DFT results

K2HOBr (P21/m, #11) by PBEsol => volume 22.4 Å³ per atom
CuSn2SeS3 (R-3m, #166), neutral Sn-on-S antisite defect (SnS), 28-site supercell by r2SCAN => density of states within about 0.4 eV of the Fermi level 0.260 states/eV per atom
yttrium nickel germanide (Y2NiGe6) (Amm2, #38), (010) surface, film 5.9 angstroms in thickness by LDA => density of states within about 0.2 eV of the Fermi level 0.557 states/eV per atom
intermetallic AuCu5Sn4 (P1, #1), neutral missing Cu atom (VCu) (next to 4 Cu and 6 Sn), 30-site supercell by HSE06 => density of states within about 0.4 eV of the Fermi level 0.274 states/eV per atom
Ir5Al (Cmmm), Fe substituting for Ir (site 1 of 3), 1 in 30 by LDA (remark: doubtful: it includes the strain energy of another functional's geometry) => substitution energy 0.38 eV
magnesium lead tin sulfide (Mg2Pb2SnS5) (R3m, #160) by HSE06 => calculated widest gap near the Fermi level 0.760 eV, calculated gap between filled and empty levels 0.760 eV
intermetallic Sc3NiCu2 (Cmmm, #65) by PBEsol (remark: without LO-TO splitting) => top optical phonon 241 cm⁻¹
tin germanide (Sn2Ge5) (Cm, #8), P substitutional on Ge (PGe) (site 3 of 10), substitution level 1/30 by HSE06 => density of states within about 0.4 eV of the Fermi level 0.106 states/eV per atom
barium strontium rhodium oxide (BaSr2RhO5) (Immm, #71) by HISS => largest spin moment on one atom 0.594 μB
intermetallic RuCo2Ni2Al5 (P4mm, #99) by r2SCAN => calculated band gap 0.00 eV
rubidium copper hafnium telluride (Rb2Cu2HfTe4) (C2/m, #12), As substitutional on Te (AsTe) (3-fold site), doped with 4.17% arsenic by PBEsol => density of states within about 0.4 eV of the Fermi level 0.168 states/eV per atom
lithium cobalt chromium oxide (Li2CoCrO4) (P2/m, #10), Ni substitutional on Co (NiCo), substitution level 1/8 by HSEsol (remark: doubtful) => calculated widest gap near the Fermi level 2.139 eV
SrMg2Rh2 (I4/mmm), neutral H interstitial, 25-atom cell by LDA => density of states within about 0.4 eV of the Fermi level 0.435 states/eV per atom
Y2ScH3I6 (Cm, #8) by r2SCAN+D3(BJ) (remark: doubtful) => mean electron mass 1.73 electron masses
ordered W0.2Mo0.8S2 (Cm, #8) by r2SCAN+D3(BJ) => mean spacing of the layers 6.156 Å
intermetallic Ag4Al5 (P-1, #2), (100) surface, film 12.1 angstroms in thickness by HSE12 (remark: doubtful: it includes the strain energy of another functional's geometry) => surface energy 0.98 J/m²
intermetallic InAu3Sn (Pmmn, #59), (100) surface, film 5.5 angstroms in thickness by r2SCAN (remark: doubtful) => density of states within about 0.2 eV of the Fermi level 0.431 states/eV per atom
TiSi3O8 (Immm, #71) by GW (G0W0 from HSE06) => calculated band gap 4.53 eV
copper niobium oxide (Cu3Nb2O8) (P-1, #2), (001) surface, film 11.5 angstroms in thickness by HSE06 (remark: not the ground state) => net moment 0.23 μB per atom
zirconium tantalum carbide (Zr2Ta3C5) (C2/m, #12), Ge substitutional on C (GeC) (site 3 of 3), substitution level 1/15 by r2SCAN-L => density of states within about 0.4 eV of the Fermi level 0.289 states/eV per atom
intermetallic Co4Ag5Cu3 (P3m1, #156), Fe substitutional on Co (FeCo) (next to 9 Co and 3 Cu), doped with 25% iron by PBEsol+DMFT => largest lasting moment of a d shell in the paramagnet 2.224 μB, largest instantaneous moment of a d shell 2.594 μB
TiTa4Nb5 (P4/mmm), (110) surface, 9.3 Å film by r2SCAN => density of states within about 0.2 eV of the Fermi level 1.408 states/eV per atom
potassium thallium bromide (K2TlBr3) (Immm, #71), (010) surface, film 13.1 angstroms in thickness by PBEsol => electron affinity 1.73 eV
CaZr5N6, (010) film, about 15 Å thick ({110} on the underlying cubic axes) by LDA => calculated band gap 0.00 eV